Calculated properties

GaBNSb in P-6m2, hexagonal / LDA / volume per atom 18.9 A^3/atom
Hg3S2Se in P3m1 / GGA-PBE / volume per atom 28.1 A^3/atom
ordered In0.5Ga0.5Se in P63mc, hexagonal / r2SCAN+rVV10 / volume per atom 27.0 A^3/atom
Pb2FeNbO6 in P4/mmm, tetragonal, -1.6% (001) biaxial strain / MACE-MPA-0 (machine-learned potential) / volume per atom 13.1 A^3/atom